Calculated properties

With r²SCAN with HSE06 band edges, we obtain for chlorine replacing oxygen (ClO) in Zn4O(AsO4)2 [P21/c] (at (0.49, 0.17, 0.01) on a 4e lattice site) a transition level ε(+/−) measured down from the CBM of 0.22 eV.
With r²SCAN with HSE06 band edges, we obtain for fluorine replacing oxygen (FO) in ilmenite-type LiNbO3 [R-3] a transition level ε(+/0) measured down from the CBM of 1.27 eV.
Calculations on a hydrogen interstitial (H_i) in RTP (RbTiO(PO4)) with DD-RSH-CAM yield a transition level ε(+/0) measured down from the CBM of 1.94 eV, a transition level ε(0/−) measured from the VBM of 6.75 eV and a transition level ε(0/−) measured down from the CBM of 0.20 eV.
Calculations on fluorine replacing oxygen (FO) in LuNbO4 [P2/c] (4g (0.25, 0.07, 0.59)) with r²SCAN with HSE06 band edges (remark: further charges may be stable) yield a transition level ε(+/0) measured down from the CBM of 0.87 eV.